First-principles data

compound  system  method  remark  interatomic distance between bonded N and C atoms [Å]  interatomic distance between bonded N and Zr atoms [Å]  H-to-acceptor distance in the hydrogen bond received from oxygen [Å]  perpendicular height above the outermost heavy atom of the adsorbate-free substrate [Å]
a-SiO2 functionalized with OH at 4.1 groups/nm²  N atom (in a molecule with no bond to the surface; bonded to 2 C and Zr; accepting an H bond from O; one of 4 alike) of intact adsorbed Zr(NEtMe)4, surface coverage 0.69 nm⁻²  r2SCAN+rVV10  one small patch, and a learned potential made the glass; the surface is metastable, as it has a lower form; at best metastable, as a reacted form is lower  1.46  2.11  1.71  2.0